Simulation summary

Formula & Space group & Case & Functional & Remark & Result \\
\hline
sinoite (Si2N2O) & - & (110) facet, 18.7 Å film & LDA & - & surface formation energy 2.11 J m-2 \\
ordered Mg0.5Zn0.5Se & P63mc & - & PBE & - & formation enthalpy -0.97 eV/atom \\
CuPt-ordered InGaSb2 & R3m & (11-20) surface, 4.4 Å film & LDA & - & ionization potential 5.01 eV \\
NbTiZr2N4 & C2/m & (010) facet, 7.9 Å film & PBEsol & - & N(E) within ~0.2 eV of EF 0.504 states/eV per atom \\
InMo3Te3 & P63/m & (0001) facet, 6.8 Å film & LDA & - & work function φ 4.63 eV \\
ordered Ge0.7Si0.3 & Imm2 & V_Si (q = 0) defect (next to 2 Ge and 2 Si), 30-atom cell, Si-rich & PBE & doubtful: it includes the strain energy of another functional's geometry & ΔEf 2.31 eV \\
ordered InSe0.5S0.5 & P3m1 & 2D slab, 2 layers & PBEsol+D3(BJ) & - & calculated bandgap energy 1.11 eV \\
LaBa2SbO6 & C2/m & - & PBEsol & - & formation enthalpy -2.68 eV/atom \\
B2AsSb & P3m1 & (11-20) facet, 3.6 Å film & PBE & - & ionization potential 5.21 eV \\
MoS2 & - & 2D slab & TPSS & - & calculated max. energy gap near EF 1.825 eV; calculated occupied-unoccupied gap 1.825 eV \\
ordered Hg0.5Zn0.5S & R3m & Zn_Hg (q = 0) defect, 28-atom cell, from the pure elements & PET-OMat-S (machine-learned potential) & - & ΔEf -1.49 eV \\
In3PAsSb & Imm2 & (100) facet, 4.4 Å film & PBEsol & - & ionization potential 4.73 eV \\